Calculated properties

crystal	symmetry	system	method	remark	result
Hf$_4$RuRh$_3$ intermetallic	I4/mmm, no. 139	Ta$_{\mathrm{Hf}}$ defect, 1 in 16	r²SCAN+SOC	-	substitution energy 1.3 eV
W$_2$AlGe$_3$ (tungsten aluminum germanide)	Amm2, no. 38	-	DFT-HSE06	doubtful: it includes the strain energy of another functional's geometry	energy of mixing from WGe2 and WAl2 in the I4/mmm structure -78.20 meV/atom
WMo$_3$Se$_4$Te$_4$	Pmm2, no. 25	Ta$_{\mathrm{Mo}}$ defect (site 3 of 3), 1 in 6	AK13	-	net spin moment of the cell 1 μB; largest spin moment on one atom 0.472 μB
SrMgIrGe$_2$ (strontium magnesium iridium germanide)	I$\bar{4}$m2, no. 119	Si$_{\mathrm{Ge}}$ defect, 1 in 10	HISS	-	density of states within about 0.4 eV of the Fermi level 0.428 states/eV per atom